Formula  Space group  Method  Remark  Formation energy [eV per atom]
Bi<sub>2</sub>K<sub>2</sub>Rb<sub>2</sub>Zn  R-3m, rhombohedral  DFT-PBEsol  -  -0.3
Tl2HfBr5I  I4mm  DFT (LDA)  doubtful: it includes the strain energy of another functional's geometry  -1.4